With optB88-vdW, we obtain for Nb2Mo3 (110) in C2/m, monoclinic (12.7-Å-thick slab) an electronic DOS in a window of about ±0.2 eV centered on the Fermi energy of 0.815 states/eV per atom. With PBEsol, we obtain for rocksalt yttrium monoarsenide (001) in Fm-3m, cubic (8.7-Å-thick slab) an electronic DOS in a window of about ±0.2 eV centered on the Fermi energy of 0.093 states/eV per atom.